With r2SCAN, we obtain for substitutional Si on the C site near the SiO$_{2}$/4H-SiC(1$\bar{1}$00) interface (site with 1 O and 3 Si neighbors in amorphous SiO$_{2}$, 0.2 Å away from interface 1) (remark: one site in one model; a lower electronic state wasn't relaxed; includes a wider rearrangement of the stack; the same calculation in HSE06 missed its lab check) an effective correlation energy U for defect charge q = +1 of 0.56 eV.
Calculations on the decomposition Al(CH$_{3}$)$_{2}$F* → Al(CH$_{3}$)$_{2}$* + F* over Al-terminated γ-TiAl(110) with r2SCAN+rVV10//rev-vdW-DF2 (remark: the same calculation in rev-vdW-DF2 missed its lab check; the slab's lower magnetic state isn't used; the top lies below the separated reactants or products) yield an activation energy from the adsorbed reactant of 0.62 eV and an apparent activation energy relative to the gas-phase reactant of -1.04 eV.
Calculations on an isolated pair of neutral C and V atoms (lowest electronic state found, relative to the separate atoms) with scalar-relativistic PBE0 (remark: not checked against measurements) yield an E$_{int}$ at R = 0.1 Å of 10055.3 eV, an E$_{int}$ at R = 0.125 Å of 7047.7 eV, an E$_{int}$ at R = 0.15 Å of 5182.1 eV, an E$_{int}$ at R = 0.2 Å of 3028.7 eV, an E$_{int}$ at R = 0.25 Å of 1887.2 eV and an E$_{int}$ at R = 0.3 Å of 1240.7 eV.
With r2SCAN+rVV10, we obtain for Y-doped wurtzite Ga$_{0.75}$Sc$_{0.25}$N with Y on 16.7% of cation sites (zero stress, one Ga$_{28}$Sc$_{12}$Y$_{8}$N$_{48}$ special quasirandom structure (SQS), single-domain) (remark: this method missed its lab check) a piezoelectric modulus d$_{33}$ of 24.3 pm/V, a piezoelectric modulus d$_{31}$ of -9.3 pm/V, a piezoelectric modulus d$_{15}$ of -4.0 pm/V and an effective piezoelectric coefficient d33,f of a clamped film along c of 12.22 pm/V.
With r2SCAN, we obtain for an O atom (bonded to 1 In and 2 Ga; 3.98 Å from the defect) at an O vacancy (charge +2; the missing O was bonded to 2 In and 2 Ga; nearest metals Ga at 2.0 Å, Ga at 2.3 Å, In at 2.5 Å, In at 2.5 Å and Ga at 3.0 Å) in non-crystalline InGaZnO$_{4}$ formed by cooling at 3 kelvin per picosecond (remark: such values missed their lab check; a learned potential made the glass) a ¹⁷O quadrupole coupling constant (C_Q) of 5.15 MHz and a quadrupole asymmetry parameter η of 0.44.
With r2SCAN+rVV10, we obtain for the reaction MoOCl4 → MoOCl3* + Cl* at a full inhibitor layer of butanethiol (bound by BuSH → C4H9* + S* + ½ H2; 2.7 per nm²) on bare W(110) (1.48 nm² cell) (remark: an unconfirmed saddle; the inhibitors move aside, over an unknown barrier) a QTAIM charge of the reacting Mo atom at the transition state of 1.90 e and a QTAIM charge of the reacting Cl atom at the transition state of -0.67 e.
Calculations on the reaction WF6 → WF5* + F* at a full inhibitor layer of acetylacetone (enol) (bound by Hacac → C5H7O2* + ½ H2; 3.4 per nm²), less one molecule per cell, on clean TiN (100) facet (simulation cell cross-section 1.78 nm²) with rev-vdW-DF2//r2SCAN+rVV10 (remark: not checked against measurements; the top may be a constrained point on the way into the layer) yield an apparent activation energy relative to the separated reactants of -0.56 eV and an inhibitor-induced shift in transition-state energy (inhibited minus uninhibited surface, each at its best site) of 1.80 eV.
Calculations on the reaction MoCl5 → MoCl4* + Cl* (opening one of the surface's Si-N bonds) on amorphous Si$_{3}$N$_{4}$ bearing 4.3 fluorine atoms and 4.3 NH groups per square nanometer (simulation cell cross-section 1.16 nm²) with rev-vdW-DF2//r2SCAN+rVV10 (remark: r2SCAN+rVV10 missed its lab check on barriers; its edge-sharing tetrahedra may be unusually reactive; one patch of a glass that a learned potential made; the slab has a lower form) yield an energy barrier with respect to the adsorbed state of 0.49 eV and an apparent activation energy relative to the separated reactants of -0.34 eV.